Simulation summary

r²SCAN+rVV10 predicts that Ga7AlSb4As4 (space group P2) has a V/N of 25.4 Å3/atom.
r2SCAN gives La2IrSi (space group Amm2) a calculated VBM–CBM gap of 0.00 eV.
r2SCAN gives the (201) MnAlGe surface (space group Imm2) an E_surf of 0.97 J/m2.
r²SCAN+DMFT at 600 K with no U on the anions gives Sc3Ti4N8 (space group R-3m) (double counting: following, bands: r2scan, kelvin: 600, wavelength: 5000) a band gap in the paramagnetic state (DMFT optics) of 0.0 eV, a reflectivity at 5000 nm (DMFT) of 94 %, an optical absorption coefficient α at λ = 5000 nm (DMFT) of 34.6 per μm, a ∫σ_DMFT(ω)dω/∫σ_band(ω)dω for ħω below 0.5 eV of 97 %, a solar absorptance α_s of a planar surface (DMFT) of 66 % and a DMFT-calculated visible light transmission (VLT) through a 10 nm metal layer of 56 %.
r²SCAN+rVV10 predicts that KAu8Ga14 (space group I4mm) has a ΔH_f of -0.21 eV/atom.
r2SCAN gives the (01-12) BaSr3In6Ga2Ge15 surface (space group R3) (remark: may be polar) an E_surf of 0.72 J/m2.
r²SCAN+rVV10 predicts that MgGaAsTe (space group Pca21) has a compression modulus of 52 GPa.
an optimally tuned hybrid (PBE-based, with a spin-orbit correction) gives PdSeS (space group P212121) an excess of the minimum direct energy gap over E_g as predicted by the optimally tuned hybrid of 0.74 eV.